Calculated properties

Task: estimate the PBE+D4 result for Cu4In (space group P-6m2) (same cell size and shape as Ag4In).
Answer: mean density of states in a window of roughly ±0.2 eV centred on EF 0.392 states/eV per atom

Task: estimate the DFT (PBE) result for TaMoNbWN4 (space group Pmm2) (under +1.5% shear between [100] and [010]).
Answer: mean density of states in a window of roughly ±0.2 eV centred on EF 0.404 states/eV per atom, strain energy 1.218 meV/atom and shear stress 2.487 GPa

Task: estimate the DFT (PBE) result for IrNiSi2 (space group Pmn21) (+3% biaxial strain in the (001) plane, other dimensions held).
Answer: mean density of states in a window of roughly ±0.2 eV centred on EF 0.193 states/eV per atom, strain energy 31.20 meV/atom and mean biaxial stress (tension positive) 11.59 GPa

Task: estimate the DFT (PBE) result for Nb2CSi (space group Pmmn) (under an applied pressure of 6 GPa).
Answer: mean density of states in a window of roughly ±0.2 eV centred on EF 0.580 states/eV per atom